CrNiF6 (R-3) was studied in vdW-DF-cx (remark: doubtful: it includes the strain energy of another functional's geometry), where its formation energy equals -2.24 eV per atom.